Simulation summary

formula; symmetry; system; theory; volume [Å³/atom]
tetragonal Sr3AsClBr2; #123; -; DFT (PBEsol); 33.0
L21 ZrCo2Ga; -; +1% biaxial strain in the (001) plane; PET-OMat-S (machine-learned potential); 14.1